A substitutional Fe impurity at the Si site in 4H-carborundum (polytype: 4H, defect charge: +1, total spin: 3/2, Si site: hexagonal, approx. defect point group: C3v) was studied in PBEsol on HSE06 geometries (remark: the ground state is unsure; not a gapped ground state in this method), where its combined contribution of all carbon atoms to the net spin magnetisation equals 0.20 electrons, its combined contribution of all iron atoms to the net spin magnetisation equals 2.52 electrons and its combined contribution of all silicon atoms to the net spin magnetisation equals 0.28 electrons.